First-principles data

According to r²SCAN+D3(BJ), MnI2 (C2/m) (on the lattice of MnAt2) has a net magnetic moment μ of 0.00 Bohr magnetons per atom.
At the LDA level, cubic perovskite CsMnCl₃ (biaxial ε∥ = -3%, (001) plane) shows a net magnetic moment μ of 0.00 Bohr magnetons per atom.